Computed values

formula  space group  system  functional  remark  result
vitreous Hf2Si2O5N2  -  one H2O molecule, energetically preferred site in one glass model, centered 2.45 Å from the nearest atom of the unperturbed network, closest approach H–O at 1.98 Å  r²SCAN on r²SCAN+rVV10 geometries  not checked against measurements; a learned potential made the glass; for the intact gas, which may also react with the glass  gas insertion energy E_ins (w.r.t. the free gas, negative for binding) -1.07 eV
Si30B8O72 model of borosilicate glass with four B for every 15 Si  -  one H2O molecule, energetically preferred site in one glass model, centered 2.54 Å from the nearest atom of the unperturbed network, closest approach H–O at 2.02 Å  rev-vdW-DF2 on r²SCAN+rVV10 geometries  not checked against measurements; the glass is a bond-switching model  gas insertion energy E_ins (w.r.t. the free gas, negative for binding) -0.51 eV
excess Ir atom in non-crystalline TiSi2O6  -  q = -1, midgap Fermi level, mean over the most stable site in each supercell  r²SCAN+rVV10 on r²SCAN geometries  not checked against measurements; a learned potential made the glass; the glass settled further in some cells  dissolution energy relative to bulk Ir 4.56 eV; solution energy with a gas-phase Ir atom as reference -3.01 eV
interstitial silver impurity in amorphous hydrogenated silicon-rich nitride (SiN:H, 13% H)  -  q = +1, midgap Fermi level, mean over the most stable site in each supercell  r2SCAN  not checked against measurements; the glass is a bond-switching model  dissolution energy relative to bulk Ag 1.89 eV; solution energy with a gas-phase Ag atom as reference -0.98 eV
hexagonal MoC  P-6m2  Rh at the C position (RhC)  RPBE on r²SCAN geometries  not checked against measurements  Rh impurity formation energy, referenced to bulk Rh and diamond 6.19 eV
Ta5N6  P63/mcm  interstitial Re  r2SCAN  not checked against measurements; the ideal crystal is unstable in this method  dissolution energy of Re, referenced to bulk Re 4.40 eV
cubic IrAl  Pm-3m  Pt at the Ir position (PtIr)  r2SCAN  not checked against measurements; the ideal crystal is unstable in this method  solution energy of Pt relative to bulk Pt and bulk Ir 0.57 eV
cubic Mo3Si  Pm-3n  Co interstitial (Co_i)  optB86b-vdW on r²SCAN geometries  not checked against measurements  dissolution energy of Co, referenced to bulk Co 4.27 eV
orthorhombic MoN  Pnma  In at the Mo position (InMo), rich limits from the elemental reference phases or the onset of spontaneous vacancy formation, neglecting secondary compound phases  PBEsol on r²SCAN geometries  not checked against measurements; the perfect host can distort, which makes this less sure  solution energy of In under Mo-rich conditions, relative to bulk In 3.44 eV; solution energy of In under N-rich conditions, relative to bulk In 2.37 eV
excess Pt atom in non-crystalline Ta50C25N25  -  largest interstitial voids as initial sites, relaxed, arithmetic mean over sites  RPBE on r²SCAN geometries  not checked against measurements; a learned potential made the glass; the glass settled further at some sites; an estimate, as the glass settled further at some sites  dissolution energy relative to bulk Pt 0.30 eV
tetragonal RuO2  P42/mnm  N interstitial (N_i), most stable, N replaces an O atom and kicks it out, 1 O around N, host O displaced off lattice sites, μ_N from NH3 decomposing to give off H2  PBEsol on rescaled r²SCAN geometries  not checked against measurements; run without spin, though r2SCAN would give the crystal moments  solution energy E_sol excluding zero-point energy 4.83 eV; E_sol incl. r2SCAN ZPE 4.43 eV
excess W atom in non-crystalline Zr2Al2O7  -  q = +4, midgap Fermi level, mean over the most stable site in each supercell  DD-PBE0 on r²SCAN geometries  not checked against measurements; a learned potential made the glass  solution energy with a gas-phase W atom as reference -6.86 eV
hexagonal Ti3SiC2  P63/mmc  Ta at the Si position (TaSi)  r2SCAN  not checked against measurements  solution energy of Ta relative to bulk Ta and bulk Si 1.74 eV
cubic CoSi  P213  P trapped at a vacancy of Co, 6 Co and 4 Si around P, one Si hop giving V_Si + Si_Co, vacancy E_f included, P uptake from PH3 with H2 evolution, removed Co relative to its elemental phase  PBEsol on rescaled r²SCAN geometries  not checked against measurements  solution energy E_sol excluding zero-point energy 3.52 eV; E_sol incl. r2SCAN ZPE 3.35 eV
cubic RuSi  Pm-3m  Ca at the Ru position (CaRu)  r2SCAN  not checked against measurements; may not be converged with the cell's size  solution energy of Ca relative to bulk Ca and bulk Ru 4.54 eV
excess Cr atom in non-crystalline Si3N4  -  charge state 0, averaged over the lowest-energy site in each cell  r2SCAN  not checked against measurements; a learned potential made the glass; the guest binds to a flaw of the glass in some cells; the glass settled further in some cells  dissolution energy relative to bulk Cr 0.43 eV; solution energy with a gas-phase Cr atom as reference -3.06 eV
hexagonal WC  P-6m2  Pt at the C position (PtC), rich limits from the elemental reference phases or the onset of spontaneous vacancy formation, neglecting secondary compound phases  PBEsol on r²SCAN geometries  not checked against measurements  solution energy of Pt under W-rich conditions, relative to bulk Pt 7.75 eV; solution energy of Pt under C-rich conditions, relative to bulk Pt 8.24 eV
Ti2CN  I41/amd  interstitial Nb, an ordered alloy  optB86b-vdW on r²SCAN geometries  not checked against measurements; it pushes an atom of Ti off its site  dissolution energy of Nb, referenced to bulk Nb 8.88 eV
cubic NbC  Fm-3m  N interstitial (N_i), N absorbed from N2 gas into its preferred site, coordinated to 1 C  r2SCAN  not checked against measurements; the defect's cell may have distorted, which slightly raises its energy  solution energy E_sol excluding zero-point energy 3.64 eV; heat of solution with zero-point correction 3.70 eV
single Sr interstitial in amorphous sp² BN  -  q = +2, midgap Fermi level, mean over the most stable site in each supercell  HSE06 on r²SCAN geometries  not checked against measurements; the glass is a bond-switching model; the glass settled further in some cells  solution energy with a gas-phase Sr atom as reference -4.23 eV
an extra Mn atom in hydrogenated amorphous silicon carbonitride (SiCN:H) with 39% H  -  charge +3, Fermi level at mid-gap, mean over cells' lowest sites  PBEsol on r²SCAN geometries  not checked against measurements; the glass is a bond-switching model; charge or spin leaves the guest in some cells; the glass settled further in some cells; this method may prefer other sites  dissolution energy relative to bulk Mn 6.40 eV; solution energy with a gas-phase Mn atom as reference 1.85 eV
tetragonal Ta4N5  I4/m  Ir at the N position (IrN), lowest of the nonequivalent sites, elemental-reference or zero-vacancy-energy bounds for the rich limits, equilibrium with other compounds disregarded  optB86b-vdW on r²SCAN geometries  not checked against measurements  solution energy of Ir under Ta-rich conditions, relative to bulk Ir 1.93 eV; solution energy of Ir under N-rich conditions, relative to bulk Ir 3.97 eV
vitreous Y2Si2O7  -  one H2 molecule, energetically preferred site in one glass model, centered 2.49 Å from the nearest atom of the unperturbed network, closest approach H–O at 2.18 Å  rev-vdW-DF2 on r²SCAN+rVV10 geometries  not checked against measurements; a learned potential made the glass  gas insertion energy E_ins (w.r.t. the free gas, negative for binding) -0.05 eV
cubic Rh  Fm-3m  Be substitutional (BeRh)  optB86b-vdW on r²SCAN geometries  not checked against measurements  dissolution energy of Be, referenced to bulk Be -0.31 eV